Simulation summary

r²SCAN predicts that NiAg8In5 [Amm2] has a DOS within ~0.4 eV of E_F of 0.328 states/eV per atom.
MS-PBEl gives Bi3Ca7O2 [I4/mmm] ((001) plane strained biaxially by +1.6%) a DOS within ~0.4 eV of E_F of 0.386 states/eV per atom.
GGA-PBEsol predicts that Sc4Rh8Zn2CdGa [I4/mmm] has a DOS within ~0.4 eV of E_F of 0.432 states/eV per atom.
r²SCAN predicts that GaPd5 [Pmmn] has a DOS within ~0.4 eV of E_F of 0.856 states/eV per atom, an arithmetic mean of the Voigt and Reuss shear moduli of 23.23 GPa, a Young's modulus (Voigt–Reuss–Hill average) of 66.82 GPa, a Poisson's ratio ν_H in the Hill approximation of 0.438, an aggregate compressional wave velocity V_P of 4.324 km s⁻¹ and a S-wave velocity of the polycrystalline material of 1.432 km s⁻¹.
rSCAN gives ordered TiS0.8Se1.2 [C2/m] (ordering with C2/m symmetry, 53% of pairs unlike) a DOS within ~0.4 eV of E_F of 0.257 states/eV per atom.
GGA-PBEsol gives CoFe5Mn6 [Immm] (remark: doubtful) a DOS within ~0.4 eV of E_F of 1.208 states/eV per atom, a spin polarisation in the vicinity of the Fermi level of 23.91 % and a maximum local spin moment of 1.349 Bohr magnetons.
HSE predicts that Co2Ge [Pnma] (no spin) has a DOS within ~0.4 eV of E_F of 0.420 states/eV per atom.
r²SCAN gives Al2CoCu2Nb [Pmma] (uniaxial [010] strain of +1%) a DOS within ~0.4 eV of E_F of 0.543 states/eV per atom, a strain energy of 0.499 meV per atom and a σ (uniaxial, tension positive) of 0.791 GPa.